Simulation summary

formula	symmetry	theory	calculated VBM–CBM gap [eV]
Sn2WMoS8	P3m1	r2SCANh+SOC	0.3